Formula  Symmetry  System  Functional  Remark  Defect's classical barrier to capture [eV]  Peak energy of the acceptor's emission [eV]
BaGa(BO₃)F₂  P6₃/m, no. 176  N_O  r2SCAN, against HSE06's band edges  -  1.06  2.52
C₂S₂F₄  Pbca, no. 61  O_F  r2SCAN+rVV10, against HSE06's band edges  relaxed again to a volume 10% smaller than its try's  0.23  0.85